DFT results

Calculations on La2Mg4RuPd (Amm2, #38) with r2SCAN yield an interband ε2 (3 eV) of 9.4 and an interband ε2 (5 eV) of 4.7.
With r2SCAN, we obtain for Y2Ir4Ga3Ge (P-4m2, #115) a mean Bader charge (Y) of 1.87 e, a mean Bader charge (Ir) of -1.35 e, a mean Bader charge (Ga) of 0.45 e and a mean Bader charge (Ge) of 0.32 e.
Calculations on TaNiCuAl (F-43m) with r2SCAN yield a plasma frequency of 4.80 eV, a rms Fermi velocity of 5.26 ×10⁵ m/s and a resistivity times mean free path of 11.6 ×10⁻¹⁶ Ω m².
With HSE06, we obtain for K2PmScSe4 (P2/m) (remark: 4f levels left out) a calculated least direct gap of 2.39 eV.